Compound & Space group & System & Functional & Result \\
\hline
Ba3Ti2O7 & #42 & +2% biaxial strain in the (001) plane, other dimensions held & DFT (PBEsol) & mean distance to the closest neighbouring atom 2.128 angstrom; d_min(Ti–first shell) 1.898 angstrom; maximum distance from Ti to its first-shell neighbors 2.142 angstrom \\
EuPdCdHg & #216 & on the lattice of EuPdCdZn & DFT (PBEsol) & mean distance to the closest neighbouring atom 2.957 angstrom; average distance from the Hg site to its 8 nearest neighbors 2.957 angstrom \\